{"formula": "InGaZnO4 (amorphous, low density, 4.75 g/cm³)", "case": "O atom (bonded to 1 In, 1 Ga and 1 Zn; 2.80 Å from the defect) at interstitial H (charge -1; as a hydroxyl; nearest metals Zn at 2.5 Å, Zn at 2.5 Å, Zn at 3.2 Å, Ga at 3.6 Å and In at 3.6 Å)", "xc": "r2SCAN", "remark": "not checked against measurements; a learned potential made the glass; metals trap two of the electrons, and in HSE06 such forms are almost never as stable as charge +1; without the cell's charged background, about 0.2 eV higher per unit of positive charge; with the core hole its sign may differ", "initial-state O 1s binding-energy shift (relative to its element's mean in the defect-free film) [eV]": -0.05, "initial-state O 1s binding-energy shift (relative to the same atom without the defect) [eV]": 0.09}
{"formula": "a-SiO2 terminated by OH at an areal density of 4.1 nm⁻²", "case": "band of the bend of OH bonded to Si (mixed with the motion of the slab's own bonds; antisymmetric Si-O stretch of OH bonded to Si; the 2nd highest in wavenumber of 4 such; 2 modes per cell), 1.5 nm² cell", "xc": "r²SCAN+rVV10", "remark": "not checked against measurements; one small patch, and a learned potential made the glass", "infrared intensity (per cell, field normal to the surface) [km/mol]": 8.5}
{"formula": "amorphous Ga-Zn-O with Ga:Zn = 1:1", "case": "O atom (bonded to 1 Ga and 3 Zn; 3.11 Å from the defect) at an O vacancy (charge 0; the missing O was bonded to 2 Ga and 1 Zn; nearest metals Ga at 1.4 Å, Zn at 1.8 Å, Ga at 2.1 Å, Ga at 3.3 Å and Zn at 3.3 Å)", "xc": "r2SCAN", "remark": "not checked against measurements; a learned potential made the glass; with the core hole its sign may differ", "initial-state O 1s binding-energy shift (relative to its element's mean in the defect-free film) [eV]": -0.04, "initial-state O 1s binding-energy shift (relative to the same atom without the defect) [eV]": -0.10}
{"formula": "amorphous Al2O3 with 7.2 OH per nm²", "case": "Cl atom (in Cl3Hf; bonded to Hf, and to Al of the surface) of the adsorbed product of the step O-H* + HfCl4 → O-HfCl3* + HCl, coverage 0.90 per nm²", "xc": "PBEsol ΔSCF on r²SCAN+rVV10 geometries", "remark": "not checked against measurements; one small patch, and a learned potential made the glass; the surface is metastable, as it has a lower form; the product may have lower forms", "core-level Cl 2p3/2 binding-energy shift (relative to Cl bonded to Hf in gaseous HfCl4) [eV]": -2.52}
{"formula": "unsupported (001) nanosheet comprising 6 cationic layers of antipolar Pbca-HfO2", "case": "indexed on a 10.0 × 5.2 × 5.0 Å cell, with 2 × (O replaced by 2 F) on each face per 52 Å² cell", "xc": "r²SCAN+rVV10", "remark": "not checked against measurements", "surface stress along the cell's 5.21 Å edge (positive if tensile) [N/m]": -0.53, "surface stress perpendicular to the cell's 5.21 Å edge (positive if tensile) [N/m]": 2.03, "magnitude of the shear surface stress along the cell's 5.21 Å edge [N/m]": 0.00}
{"formula": "Mo", "sg": "Im-3m", "case": "unsupported nanowire of diameter 0.62 nm with its axis along [100], made, 6 atoms per repeat", "xc": "r2SCAN", "remark": "not checked against measurements", "excess energy over the bulk crystal (0 K) [eV/atom]": 1.971, "excess energy per nominal surface area (0 K) [J/m²]": 3.10}
{"formula": "gas-phase dissociation SnMe3(dmp) → SnMe2(dmp) + CH3", "case": "dmp: 3-dimethylaminopropyl", "xc": "PBE0-D3(BJ)//ωB97X-D3(BJ)", "remark": "not checked against measurements", "bond dissociation energy at 0 K [eV]": 2.80}
{"formula": "Ru substituting for Rh at the Σ3 (112)[1-10] symmetric tilt grain boundary in CsCl-type RhAl", "case": "most stable site, one solute atom per 0.87 nm²", "xc": "r2SCAN", "shortest Ru-Al distance from the solute [Å]": 2.55, "shortest Ru-Rh distance from the solute [Å]": 2.97, "Bader charge of the Ru solute [e]": -2.37, "Voronoi volume of the Ru solute [Å³]": 13.1}
{"formula": "interstitially incorporated Li in amorphous Si2N2O", "case": "Fermi level at mid-gap", "xc": "HSE06 on r²SCAN geometries", "remark": "not checked against measurements; a learned potential made the glass; the guest binds to a flaw of the glass in some cells", "most stable charge state [e]": 1}
{"formula": "the aqueous conversion of [Hf(H3SiO4)(OH)(H2O)5]²⁺ (distorted pentagonal bipyramidal, singlet, ligand bound by 1 O, protonated at O ×3) to [Hf(H3SiO4)(OH)(H2O)6]²⁺ (dodecahedral, singlet, ligand bound by 1 O, protonated at O ×3)", "case": "balanced by liquid water; ligand, in any protonation state: silicate", "xc": "PBE0-D3(BJ)/SMD//B3LYP-D4 with no outer waters", "remark": "not checked against measurements", "standard Gibbs energy change at 25 °C [kJ/mol]": 16.2}
{"formula": "rock-salt MgO", "case": "H incorporated on the O sublattice, charge +1, no free-carrier scattering", "xc": "PBEsol (partly with r²SCAN force constants) + T-matrix and Boltzmann transport", "remark": "the same calculation in r2SCAN missed its lab check on dopants that give free carriers; the defect's scattering is probably a little low", "threshold defect concentration (lowering the lattice thermal conductivity at 300 K by 10%) [cm⁻³]": 9.6e+19}
{"formula": "hydroxylated β-Ga2O3(010), with 5.8 terminal OH and 5.8 bridging OH per nm²", "case": "reaction O-H* + MgCp2 → O-Mg(C5H5)* + CpH (first ligand exchange), 1.37 nm² cell", "xc": "transition-state theory on HSE06-D3(BJ)//r²SCAN+rVV10", "remark": "r2SCAN+rVV10 missed its lab check on barriers; a higher saddle may lie on the way; the products lie above the transition state", "log10 of the rate constant of crossing the barrier in s⁻¹ (from the adsorbed state, 100 °C)": 9.5, "log10 of the rate constant of crossing the barrier in s⁻¹ (from the adsorbed state, 200 °C)": 10.2, "log10 of the rate constant of crossing the barrier in s⁻¹ (from the adsorbed state, 300 °C)": 10.6, "log10 of the rate constant of crossing the barrier in s⁻¹ (from the adsorbed state, 400 °C)": 10.9}